Computed values

We ran LAK on r2SCAN geometries on an O atom (bonded to 4 Zn; 3.52 Å from the defect) at an O vacancy (charge 0; the missing O was bonded to 4 Zn; nearest metals Zn at 1.6 Å, Zn at 1.7 Å, Zn at 1.7 Å, Zn at 1.9 Å and Zn at 3.7 Å) in amorphous Ga-Zn-O with Ga:Zn = 1:5 (remark: such values missed their lab check; a learned potential made the glass) and found that its nuclear quadrupole coupling constant C_Q of ¹⁷O is -3.05 MHz.
We ran HSE06 on r2SCAN geometries on an O atom (bonded to 2 Ga and 1 Zn; 3.29 Å from the defect) at an O vacancy holding one H (charge -1; as H on metal; the missing O was bonded to 1 In, 1 Ga and 1 Zn; nearest metals Ga at 1.8 Å, Zn at 1.9 Å, In at 2.6 Å, Ga at 2.8 Å and Ga at 3.4 Å) in low-density a-InGaZnO4 (ρ = 5.53 g/cm³) (remark: such values missed their lab check; a learned potential made the glass; metals trap two of the electrons, and in HSE06 such forms are almost never as stable as charge +1) and found that its nuclear quadrupole coupling constant C_Q of ¹⁷O is -4.95 MHz.
We ran HSE06 on r2SCAN geometries on an O atom (bonded to 1 In, 2 Ga and 1 Zn at 1.88 to 2.56 Å) in amorphous In-Ga-Zn oxide (In:Ga:Zn = 2:1:1) (defect-free, quenched sample 4) (remark: such values missed their lab check; a learned potential made the glass) and found that its nuclear quadrupole coupling constant C_Q of ¹⁷O is -2.86 MHz.
We ran LAK on r2SCAN geometries on an O atom (bonded to 1 In, 2 Ga and 1 Zn; 2.90 Å from the defect) at an O vacancy (charge 0; the missing O was bonded to 2 In and 1 Zn; nearest metals Zn at 1.7 Å, In at 1.9 Å, In at 2.1 Å, In at 3.3 Å and Zn at 3.5 Å) in a-InGaZnO (In:Ga:Zn = 2:1:3) (remark: such values missed their lab check; a learned potential made the glass; it may ionize in a larger cell) and found that its nuclear quadrupole coupling constant C_Q of ¹⁷O is 3.72 MHz.
We ran HSE06 on r2SCAN geometries on an O atom (bonded to 3 In and 1 Zn; 3.83 Å from the defect) at an O vacancy (charge +2; the missing O was bonded to 2 In and 1 Ga; nearest metals In at 2.3 Å, In at 2.4 Å, Ga at 2.6 Å, Zn at 3.4 Å and Ga at 3.5 Å) in a-InGaZnO (In:Ga:Zn = 3:1:2) (remark: such values missed their lab check; a learned potential made the glass) and found that its nuclear quadrupole coupling constant C_Q of ¹⁷O is 1.23 MHz.
When an O atom (bonded to 3 Ga at 1.82 to 2.16 Å) in a-InGaZnO (In:Ga:Zn = 1:4:1) (pristine, quenched model 2) is calculated with r2SCAN with semicore states (remark: such values missed their lab check; a learned potential made the glass), the nuclear quadrupole coupling constant C_Q of ¹⁷O is 7.02 MHz.
When an O atom (bonded to 1 In, 1 Ga and 1 Zn at 1.82 to 2.08 Å) in a-InGaZnO (In:Ga:Zn = 1:3:6) (pristine, quenched model 2) is calculated with HSE06 on r2SCAN geometries (remark: such values missed their lab check; a learned potential made the glass), the nuclear quadrupole coupling constant C_Q of ¹⁷O is 5.49 MHz.
We ran HSE06 on r2SCAN geometries on an O atom (bonded to 1 In and 3 Zn; to 1 In and 4 Zn without the defect; 2.55 Å from the defect) at an O vacancy (charge +2; the missing O was bonded to 2 In and 2 Zn; nearest metals In at 1.8 Å, Zn at 2.2 Å, Zn at 2.5 Å, In at 2.9 Å and Zn at 3.2 Å) in amorphous In-Zn-O with In:Zn = 1:5 (remark: such values missed their lab check; a learned potential made the glass) and found that its nuclear quadrupole coupling constant C_Q of ¹⁷O is -3.40 MHz.
We ran r²SCAN on an O atom (neighbours Zn at 1.90 Å (which has 4 O), Zn at 1.95 Å (3 O), Zn at 2.03 Å (5 O), Zn at 2.06 Å (5 O); 3.19 Å from the defect) at an O vacancy holding one H (charge -1; as H on metal; the missing O was bonded to 1 In and 3 Zn; nearest metals Zn at 1.9 Å, Zn at 2.0 Å, Zn at 2.1 Å, In at 2.1 Å and Zn at 3.0 Å) in amorphous In-Zn-O with In:Zn = 1:3 (remark: such values missed their lab check; a learned potential made the glass; it may ionize in a larger cell; metals trap two of the electrons, and in HSE06 such forms are almost never as stable as charge +1) and found that its nuclear quadrupole coupling constant C_Q of ¹⁷O is -2.10 MHz and its quadrupolar asymmetry is 0.18.
When an O atom (bonded to 3 Ga; 3.51 Å from the defect) at interstitial H (charge -1; as a hydroxyl; nearest metals Ga at 2.4 Å, In at 2.5 Å, Ga at 3.0 Å, In at 3.3 Å and Ga at 3.3 Å) in a-InGaZnO (In:Ga:Zn = 1:2:1) is calculated with HSE06 on r2SCAN geometries (remark: such values missed their lab check; a learned potential made the glass; metals trap two of the electrons, and in HSE06 such forms are almost never as stable as charge +1; includes a lasting rearrangement of the glass), the nuclear quadrupole coupling constant C_Q of ¹⁷O is 5.58 MHz.
We ran r2SCAN with semicore states on an O atom (bonded to 4 In at 2.14 to 2.45 Å) in a-InGaZnO (In:Ga:Zn = 5:1:3) (pristine, quenched model 4) (remark: such values missed their lab check; a learned potential made the glass; the sign means little, as η is near 1) and found that its nuclear quadrupole coupling constant C_Q of ¹⁷O is 2.44 MHz.
We ran HSE06 on r2SCAN geometries on an O atom (neighbours Ga at 1.87 Å (which has 5 O), Ga at 1.88 Å (4 O), Ga at 1.96 Å (4 O); 2.87 Å from the defect) at an O vacancy (charge +2; the missing O was bonded to 2 In and 2 Ga; nearest metals Ga at 2.0 Å, In at 2.4 Å, In at 3.0 Å, Ga at 3.1 Å and In at 3.3 Å) in amorphous In-Ga-O with In:Ga = 1:5 (remark: such values missed their lab check; a learned potential made the glass; includes a lasting rearrangement of the glass) and found that its nuclear quadrupole coupling constant C_Q of ¹⁷O is 6.00 MHz and its quadrupolar asymmetry is 0.64.
We ran HSE06 on r2SCAN geometries on an O atom (bonded to 2 In and 1 Ga; 1.85 Å from the defect) at interstitial H (charge +1; as a hydroxyl; nearest metals Ga at 2.4 Å, Ga at 2.4 Å, In at 2.9 Å, In at 3.1 Å and Ga at 3.1 Å) in amorphous In-Ga-Zn oxide (In:Ga:Zn = 2:2:1) (remark: such values missed their lab check; a learned potential made the glass) and found that its nuclear quadrupole coupling constant C_Q of ¹⁷O is 3.74 MHz.
We ran HSE06 on r2SCAN geometries on an O atom (bonded to 2 In, 1 Ga and 1 Zn; 3.69 Å from the defect) at interstitial H (charge -1; as a hydroxyl; nearest metals Zn at 2.3 Å, Zn at 2.4 Å, Ga at 2.5 Å, Ga at 2.6 Å and In at 2.6 Å) in a-InGaZnO (In:Ga:Zn = 3:1:1) (remark: such values missed their lab check; a learned potential made the glass; it may ionize in a larger cell; metals trap two of the electrons, and in HSE06 such forms are almost never as stable as charge +1) and found that its nuclear quadrupole coupling constant C_Q of ¹⁷O is 3.32 MHz.
We ran LAK on r2SCAN geometries on an O atom (neighbours Ga at 1.76 Å (which has 4 O), Ga at 1.81 Å (4 O); 2.56 Å from the defect) at an O vacancy holding one H (charge -1; as H on metal; the missing O was bonded to 3 Ga; nearest metals Ga at 1.5 Å, Ga at 1.7 Å, Ga at 2.2 Å, Ga at 2.9 Å and Ga at 3.4 Å) in Ga2O3 with an amorphous structure (remark: such values missed their lab check; a learned potential made the glass; metals trap two of the electrons, and in HSE06 such forms are almost never as stable as charge +1; includes a lasting rearrangement of the glass) and found that its nuclear quadrupole coupling constant C_Q of ¹⁷O is -5.09 MHz and its quadrupolar asymmetry is 0.72.
When an O atom (bonded to 1 In and 3 Zn; 2.67 Å from the defect) at interstitial H (charge -1; as H on metal; nearest metals Zn at 1.8 Å, In at 1.9 Å, Ga at 2.7 Å, In at 3.2 Å and Ga at 3.2 Å) in a-InGaZnO (In:Ga:Zn = 1:3:2) is calculated with HSE06 on r2SCAN geometries (remark: such values missed their lab check; a learned potential made the glass; usually not the lowest form at this charge), the nuclear quadrupole coupling constant C_Q of ¹⁷O is -2.60 MHz.
We ran HSE06 on r2SCAN geometries on an O atom (bonded to 2 In, 1 Ga and 1 Zn at 1.89 to 2.33 Å) in a-InGaZnO (In:Ga:Zn = 5:1:6) (pristine, quenched model 3) (remark: such values missed their lab check; a learned potential made the glass) and found that its nuclear quadrupole coupling constant C_Q of ¹⁷O is 2.69 MHz.
When an O atom (bonded to 2 Ga and 2 Zn; to 1 In, 2 Ga and 1 Zn without the defect; 2.23 Å from the defect) at interstitial H (charge -1; as a hydroxyl; nearest metals Ga at 2.3 Å, Zn at 2.5 Å, Zn at 2.5 Å, Zn at 2.5 Å and Ga at 2.6 Å) in amorphous In-Ga-Zn oxide (In:Ga:Zn = 4:2:3) is calculated with HSE06 on r2SCAN geometries (remark: such values missed their lab check; a learned potential made the glass; it may ionize in a larger cell; metals trap two of the electrons, and in HSE06 such forms are almost never as stable as charge +1), the nuclear quadrupole coupling constant C_Q of ¹⁷O is -2.41 MHz.
When an O atom (bonded to 4 Zn; 3.07 Å from the defect) at interstitial H (charge -1; as H on metal; nearest metals Zn at 1.6 Å, In at 2.0 Å, Zn at 2.8 Å, Zn at 3.5 Å and Zn at 3.6 Å) in a-InGaZnO (In:Ga:Zn = 2:1:2) is calculated with HSE06 on r2SCAN geometries (remark: such values missed their lab check; a learned potential made the glass; usually not the lowest form at this charge), the nuclear quadrupole coupling constant C_Q of ¹⁷O is -1.97 MHz.
When an O atom (bonded to 4 In at 2.07 to 2.31 Å) in amorphous In-Ga-Zn oxide (In:Ga:Zn = 10:1:1) (defect-free, quenched sample 1) is calculated with r2SCAN with semicore states (remark: such values missed their lab check; a learned potential made the glass), the nuclear quadrupole coupling constant C_Q of ¹⁷O is 2.35 MHz.
We ran r²SCAN on an O atom (bonded to 1 In and 2 Ga; to 2 In and 2 Ga without the defect; 3.54 Å from the defect) at an O vacancy holding two H (charge 0; as two H on metals; the missing O was bonded to 1 In and 2 Ga; nearest metals Ga at 1.8 Å, In at 2.1 Å, Ga at 2.9 Å, Ga at 3.0 Å and Ga at 3.3 Å) in amorphous In-Ga-O with In:Ga = 1:1 (remark: such values missed their lab check; a learned potential made the glass; includes a lasting rearrangement of the glass) and found that its nuclear quadrupole coupling constant C_Q of ¹⁷O is 4.63 MHz and its quadrupolar asymmetry is 0.69.
We ran r²SCAN on an O atom (of a hydroxyl; neighbours In at 2.15 Å (which has 6 O), In at 2.24 Å (5 O), In at 2.36 Å (6 O); H at 1.065 Å; 1.06 Å from the defect) at interstitial H (charge +1; as a hydroxyl; nearest metals In at 2.6 Å, In at 2.6 Å, In at 2.7 Å, In at 2.8 Å and In at 2.8 Å) in amorphous In-Zn-O with In:Zn = 1:1 (remark: such values missed their lab check; a learned potential made the glass; includes a lasting rearrangement of the glass) and found that its nuclear quadrupole coupling constant C_Q of ¹⁷O is 2.02 MHz and its quadrupolar asymmetry is 0.62.
We ran LAK on r2SCAN geometries on an O atom (bonded to 2 In and 1 Ga; 3.56 Å from the defect) at an O vacancy holding one H (charge +1; as H on metal; the missing O was bonded to 2 In, 1 Ga and 1 Zn; nearest metals Ga at 1.8 Å, In at 2.1 Å, Zn at 2.5 Å, In at 2.5 Å and In at 3.6 Å) in a-InGaZnO (In:Ga:Zn = 2:3:1) (remark: such values missed their lab check; a learned potential made the glass) and found that its nuclear quadrupole coupling constant C_Q of ¹⁷O is 5.46 MHz.
When an O atom (bonded to 2 Ga and 2 Zn at 1.96 to 2.13 Å) in amorphous Ga-Zn oxide (Ga:Zn = 2:1) (defect-free, quenched sample 2) is calculated with r²SCAN (remark: such values missed their lab check; a learned potential made the glass), the nuclear quadrupole coupling constant C_Q of ¹⁷O is -2.93 MHz and the quadrupolar asymmetry is 0.25.